ZrCo2Zn20 (Fd-3m): theory against experiment

Debye temperature. Calculations give 402 K with r2SCAN. Measurements give 324 K (single crystal, calorimetric).

Band gap. Calculations give 0.00 eV with r2SCAN. Measurements give 0 eV (CeCr2Al20 type, a metal, no gap).